Calculated properties

Within DD-r²SCAN, N on Si's site in beta-Si3N4 [P63/m] (net spin 1 μB at charge +2 and 0 μB at charge +1) (remark: a lower electronic state was found; one vibration describes it poorly; from an extrapolated curve; such values missed their lab check) is found to have a Huang–Rhys factor in charge state +2, starting from the geometry of charge state +1 of 46.

Within ωB97M-V//ωB97X-D3(BJ), gaseous TeI (name: tellurium monoiodide) is found to have a contribution of tellurium 5p atomic orbitals to the molecular orbital holding the excess electron in the relaxed anion of 90 %, a contribution of iodine 5p atomic orbitals to the molecular orbital holding the excess electron in the relaxed anion of 9 % and a r_rms (added-electron orbital, anion at its optimized geometry) of 1.9 angstrom.

Within ωB97M-V/SMD//B3LYP-D4 with 12 explicit outer waters and a learned potential's vibrations, the aqueous conversion of [Zr(O2)(OH)3(H2O)]⁻ (trigonal prismatic, singlet, ligand bound by 2 O) to [Zr(HO2)(OH)4]⁻ (trigonal prismatic, singlet, ligand bound by 1 O and 1 OH, protonated at coordinated O) (balanced by liquid water; ligand, in any protonation state: peroxide) (remark: not checked against measurements; unsure by about 10 kJ/mol) is found to have a standard Gibbs free energy change at 25 °C of 34.0 kJ/mol.

A Ga atom (in CH3Ga; bonded to C, and to 4 Mo of the surface) of reacted GaMe3 (split into CH3Ga (on Mo) and 2 × CH3 (on Mo)) on clean Mo(110) (adsorbate coverage of 0.89 per nm²) was studied in r²SCAN ΔSCF on r²SCAN+rVV10 geometries (remark: its lab check passed, but had no case like this; its calibration, in a metal, may not carry over; other products may be lower), where its binding energy Eb of the gallium 2p3/2 level with respect to the Fermi energy after calibration to one experimental line equals 1115.79 eV.

An O atom (bonded to 1 In, 1 Ga and 1 Zn at 1.84 to 2.01 Å) in amorphous InGaZnO4 (defect-free, quenched sample 4) was studied in r²SCAN with semicore states (remark: such values missed their lab check; a learned potential made the glass), where its ¹⁷O quadrupole coupling constant (C_Q) equals 4.89 MHz.

Within r²SCAN+rVV10//rev-vdW-DF2, the surface reaction BF3_ads → BF2_ads + F_ads on single-crystal Ir(211) (remark: the same calculation in rev-vdW-DF2 missed its lab check) is found to have a forward barrier Ea,fwd, referenced to the adsorbed reactant of 0.29 eV and a TS energy vs. gas-phase reactant of -0.08 eV.

monoclinic (P21/c) HfO2 with Sc on 3.12% of the cation sites and F on 1.56% of the anion sites (stress-free, one quasi-random Hf31ScO63F cell) was studied in r²SCAN+rVV10, where its Born effective charge Z* of Sc (average) equals 3.94 e, its Born effective charge Z* of Hf (average) equals 5.12 e, its Born effective charge Z* of O (average) equals -2.56 e and its Born effective charge Z* of F (average) equals -1.51 e.

the tin–lead neutral-atom pair in isolation (lowest potential curve found, separated-atom asymptote set to zero) was studied in scalar-relativistic ωB97M-V (remark: not checked against measurements; lacks spin-orbit coupling, which matters here), where its pair interaction energy at an interatomic distance of 2 Å equals 3.365 eV, its pair interaction energy at an interatomic distance of 2.2 Å equals 0.193 eV and its pair interaction energy at an interatomic distance of 2.4 Å equals -1.266 eV.

the aqueous oxidation of the Si-B bond of Si(OH)3-BH3⁻ (a cluster model of boron-doped silicon) by peracetic acid (3 additional explicit water molecules, 1 M etchant, single-step oxidation) was studied in ωB97M-V/SMD//B3LYP-D4 (remark: this method missed its lab check), where its Gibbs free energy barrier at 25 °C (largest rise from the reactants or any preceding minimum) equals 105.6 kJ/mol, its log10 of the per-bond transition state theory rate in s⁻¹ at 25 °C in 1 M etchant equals -5.7 and its log10 of the dilute-limit bimolecular TST rate constant per bond in M⁻¹ s⁻¹ at 25 °C equals -5.7.

Within r²SCAN on r²SCAN+rVV10 geometries, an unsupported 4-cation-layer (101) slab cleaved from ferroelectric o-HfO2 (Pca21) (Ps along c, 1 × (F⁻ adsorbed on the + face, F replacing O on the − face) per cell of area 36 Å²) (remark: not checked against measurements) is found to have a specific surface energy (mean of both faces, relative to the crystal and free HF and H2O at 0 K) of 1.12 J/m2, an energy with respect to the bulk monoclinic (P21/c) phase and isolated HF and H2O molecules at 0 K of 697.6 meV per cation, a polymorph energy of the bulk from which the slab was cut, measured from the monoclinic (P21/c) bulk of 61.7 meV per cation, a ΔE per added surface charge pair vs. the bare slab (HF consumed, H2O released, ΔE < 0 is favorable) of -3.755 eV and a difference in vacuum energy level, positively poled face minus negatively poled face of -0.70 eV.

Within harmonic transition-state theory on r²SCAN+rVV10//rev-vdW-DF2, Al(Me-amd)I* → Al(Me-amd)* + I* on the Al/Ni-terminated NiAl(110) surface (Me-amd: N,N'-dimethylacetamidinate) (remark: the same calculation in rev-vdW-DF2 missed its lab check on barriers; the saddle has no imaginary mode on a rigid slab) is found to have a log10 of the forward rate coefficient in s⁻¹ at 200 °C of 12.4, a log10 of the forward rate coefficient in s⁻¹ at 300 °C of 12.6, a log10 of the forward rate coefficient in s⁻¹ at 400 °C of 12.7 and a common logarithm of the rate constant of the back reaction in s⁻¹ per site, at 300 °C and unit coverages of 10.0.

Within r²SCAN+rVV10 with PBEsol's Born charges and ε∞, (Mg, La) co-substituted perovskite SrTiO3 (1 Mg on Ti sites and 2 La on Sr sites per 4 formula units) (minimum-energy configuration among those sampled, fully optimized, P1 symmetry, a ≤ b ≤ c in pseudocubic notation, monodomain, clamped-cell response at 0 K) (remark: this method missed its lab check; the cell is polar, so this may be a frozen ferroelectric's response; omits the quantum motion that keeps real SrTiO3 non-polar) is found to have a dielectric constant along c between fields of ±1 MV/cm of 116, a field-induced polarisation along c at 1 MV/cm, stiffer sense of 9.65 μC/cm², an electrostatic energy density stored under a c-axis field of 1 MV/cm in the stiffer sense of 4.28 J/cm³, a field-induced polarization at 1 MV/cm along c (softer field polarity) of 10.72 μC/cm² and a capacitive energy density at a c-axis field of 1 MV/cm (dielectrically softer polarity) of 5.55 J/cm³.